Calculated properties

Within LDA, tetragonal MgZnS2 (P-4m2) (-0.75% biaxial strain in the (001) plane) is found to have a volume per atom of 20.0 Å3/atom.
Within rev-vdW-DF2, monoclinic Sn2Mo2Se3Te5 (Cm) (at 8 GPa) is found to have a density of states within about 0.4 eV of the Fermi energy of 0.512 states/eV per atom.
Within GLLB-SC, beta-gallium(III) selenide (Cc) (+5.4% shear strain between [100] and [010]) is found to have a hole effective mass (harmonic mean over directions) of 0.408 m0.
cubic BaTaO3 (Pm-3m) was studied in PBEsol+U, where its volume per atom equals 13.5 Å3/atom.
Within GGA-PBEsol, Y4AgAuZn2 (Pmm2) is found to have a volume per atom of 22.2 Å3/atom.
Within HSE, W2AlInS8 (C2/m) (C2/m order with 100% unlike pairs) is found to have an energy relative to the Cm ordering of -2.207 meV atom⁻¹.
Within PET-OMat-S (machine-learned potential), tetragonal Co2PdGeSi2 (P4/mmm) (at 12 GPa) (remark: doubtful: it relaxed to a cell whose proportions differ from the given one's by over 8%) is found to have a volume per atom of 11.8 Å3/atom.
Within r²SCAN, tetragonal TiMnCo6 (P4/mmm) (remark: doubtful) is found to have a net spin moment of 1.45 μB per atom.
Within r²SCAN, tetragonal Ba2Pt2Pd2P3 (I-4m2) is found to have a theoretical density of 8.805 g/cc, an average nearest-neighbor distance of 2.628 Å, a lattice parameter a of 4.330 Å, a c-axis length of 19.53 Å and an average nearest-neighbor distance at the 15-coordinate Ba site of 3.301 Å.
Within MACE-MPA-0 (machine-learned potential), NdCu2BiO2Se2 (P4mm) is found to have a bulk modulus K of 78 GPa.
Within GGA-PBEsol, hexagonal U2Ni3Al (P6_3/mmc) (+0.8% uniaxial strain along [11-20]) is found to have a lattice parameter a of 5.143 Å, a c-axis length of 7.610 Å, a theoretical density of 12.87 g/cc, an average nearest-neighbor distance of 2.506 Å, a minimum distance from U to its nearest neighbors of 2.627 Å and a longest U–X distance (X = first-shell neighbor) of 3.219 Å.
Within GGA-PBEsol, Cu2Ag7 (P-31m) (at 6 GPa) is found to have a volume per atom of 14.9 Å3/atom.
monoclinic TeAsCl (C2/m) was studied in r²SCAN+D3(BJ), where its calculated Eg (direct) equals 1.172 eV.
tetragonal AlGaTe2 (P4/nmm) (-1% biaxial strain in the (001) plane) was studied in PET-OMat-S (machine-learned potential), where its volume per atom equals 25.4 Å3/atom.
monoclinic Mg2MnCl6 (C2/m) (no spin) was studied in rMS-RPBEl (remark: doubtful: it includes the strain energy of another functional's geometry), where its energy referenced to the solution from a ferromagnetic initial guess equals 2691 meV per Mn atom.
Within GFN1-xTB (tight binding), hexagonal TaWMo2Se8 (P-6m2) (-1.5% biaxial strain in the (0001) plane) (remark: doubtful: it relaxed to a cell whose proportions differ from the given one's by over 8%) is found to have a volume per atom of 18.8 Å3/atom.